First-principles data

amorphous indium gallium zinc oxide with an atomic ratio of In:Ga:Zn = 1:2:1, 12 non-hydroxyl O atoms (those within 4 Å of the defect) at interstitial H (charge +1; as a hydroxyl; nearest metals Zn at 2.3 Å, In at 2.4 Å, Ga at 2.6 Å, In at 2.6 Å and Ga at 2.8 Å)
functional: r²SCAN
remark: not checked against measurements; a learned potential made the glass; without the cell's charged background, about 0.2 eV higher per unit of positive charge
average initial-state O 1s core-level binding energy shift relative to the same atoms in the defect-free structure: 0.15 eV

amorphous In-Zn oxide (In:Zn = 1:5), 13 O atoms (those within 4 Å of the defect) at an O vacancy holding two H (charge 0; as two H on metals; the missing O was bonded to 4 Zn; nearest metals Zn at 1.7 Å, Zn at 2.0 Å, Zn at 2.1 Å, Zn at 2.6 Å and In at 3.1 Å)
functional: r²SCAN
remark: not checked against measurements; a learned potential made the glass
average initial-state O 1s core-level binding energy shift relative to the same atoms in the defect-free structure: -0.02 eV

amorphous indium gallium zinc oxide with an atomic ratio of In:Ga:Zn = 2:1:2, 11 O atoms (those within 4 Å of the defect) at interstitial H (charge -1; as H on metal; nearest metals Ga at 1.7 Å, In at 1.8 Å, Zn at 3.0 Å, In at 3.0 Å and Zn at 3.1 Å)
functional: r²SCAN
remark: not checked against measurements; a learned potential made the glass; usually not the lowest form at this charge; includes a lasting rearrangement of the glass; without the cell's charged background, about 0.2 eV higher per unit of positive charge
average initial-state O 1s core-level binding energy shift relative to the same atoms in the defect-free structure: -0.05 eV

amorphous-phase In₂O₃, 12 non-hydroxyl O atoms (those within 4 Å of the defect) at interstitial H (charge +1; as a hydroxyl; nearest metals In at 2.4 Å, In at 2.6 Å, In at 2.7 Å, In at 2.9 Å and In at 3.0 Å)
functional: r²SCAN
remark: not checked against measurements; a learned potential made the glass; without the cell's charged background, about 0.2 eV higher per unit of positive charge
average initial-state O 1s core-level binding energy shift relative to the same atoms in the defect-free structure: 0.09 eV

amorphous indium gallium zinc oxide with an atomic ratio of In:Ga:Zn = 5:1:6, 11 non-hydroxyl O atoms (those within 4 Å of the defect) at interstitial H (charge -1; as a hydroxyl; nearest metals Zn at 2.5 Å, Zn at 2.6 Å, Ga at 2.6 Å, Zn at 2.7 Å and Zn at 3.0 Å)
functional: r²SCAN
remark: not checked against measurements; a learned potential made the glass; it may ionize in a larger cell; metals trap two of the electrons, and in HSE06 such forms are almost never as stable as charge +1; includes a lasting rearrangement of the glass; without the cell's charged background, about 0.2 eV higher per unit of positive charge
average initial-state O 1s core-level binding energy shift relative to the same atoms in the defect-free structure: -0.05 eV

amorphous indium gallium zinc oxide with an atomic ratio of In:Ga:Zn = 1:3:6, 10 non-hydroxyl O atoms (those within 4 Å of the defect) at interstitial H (charge +1; as a hydroxyl; nearest metals Zn at 2.5 Å, Ga at 2.7 Å, In at 2.8 Å, Zn at 3.0 Å and Zn at 3.1 Å)
functional: r²SCAN
remark: not checked against measurements; a learned potential made the glass; without the cell's charged background, about 0.2 eV higher per unit of positive charge
average initial-state O 1s core-level binding energy shift relative to the same atoms in the defect-free structure: -0.03 eV

amorphous GaZnO_x (Ga/Zn = 5/1), 12 non-hydroxyl O atoms (those within 4 Å of the defect) at interstitial H (charge -1; as a hydroxyl; nearest metals Zn at 2.5 Å, Ga at 2.5 Å, Zn at 2.6 Å, Ga at 2.8 Å and Ga at 3.0 Å)
functional: r²SCAN
remark: not checked against measurements; a learned potential made the glass; metals trap two of the electrons; without the cell's charged background, about 0.2 eV higher per unit of positive charge
average initial-state O 1s core-level binding energy shift relative to the same atoms in the defect-free structure: -0.01 eV

amorphous In-Zn oxide (In:Zn = 1:3), 12 O atoms (those within 4 Å of the defect) at an O vacancy (charge 0; the missing O was bonded to 2 In and 1 Zn; nearest metals In at 2.0 Å, In at 2.1 Å, Zn at 2.6 Å, Zn at 2.8 Å and Zn at 3.4 Å)
functional: r²SCAN
remark: not checked against measurements; a learned potential made the glass; it may ionize in a larger cell
average initial-state O 1s core-level binding energy shift relative to the same atoms in the defect-free structure: 0.01 eV